First-principles data

With PBEsol, we obtain for ordered Hf-for-Cu substitution (1 per 16 Cu sites) in Cu (Fm-3m) (Cu15Hf, no net charge, symmetry Im-3m, stretched along [110], other stresses zero) a true tensile stress (at 7.5% tensile strain) of 3.91 GPa and a true tensile stress (at 10% tensile strain) of 2.20 GPa.